Calculated properties

1. orthorhombic Y3SbS2 in Immm, No. 71: DFT-r2SCAN density of states within about 0.2 eV of the Fermi level 0.395 states/eV per atom
2. orthorhombic TaRh2 in Cmcm, No. 63: r2SCAN+SOC density of states within about 0.2 eV of the Fermi level 0.623 states/eV per atom
3. orthorhombic TaWMo4 in Cmmm, No. 65: OFR2 density of states within about 0.2 eV of the Fermi level 0.480 states/eV per atom
4. trigonal Sc2HfAu2 in P-3m1, No. 164: HSEsol density of states within about 0.2 eV of the Fermi level 0.502 states/eV per atom
5. cubic HfPdAgGa in F-43m, No. 216, on the lattice of HfPdCuGa: vdW-DF2 density of states within about 0.2 eV of the Fermi level 0.380 states/eV per atom, mean Fermi velocity 5.556 10⁵ m/s
6. B2 NiAl in Pm-3m, +2% uniaxial strain along [110]: revTPSS density of states within about 0.2 eV of the Fermi level 0.419 states/eV per atom, mean Fermi velocity 6.942 10⁵ m/s, energy relative to the unstrained cell 3.822 meV/atom, uniaxial stress, positive in tension 5.229 GPa
7. cubic HfIn6 in Fm-3m, No. 225: DFT-r2SCAN density of states within about 0.2 eV of the Fermi level 0.438 states/eV per atom
8. tetragonal NaBaNb2O6 in P4/mmm, No. 123: DFT-r2SCAN density of states within about 0.2 eV of the Fermi level 0.182 states/eV per atom